gaseous Si(CH2)(CH3)2(NHSi(CH3)3) by ωB97M-V//ωB97X-D3(BJ) => ground-state multiplicity 2
gaseous CoCp2 by ωB97M-V//PBE0-D3(BJ) (remark: a ground state's spin is unsure) => spin multiplicity of the ground state 2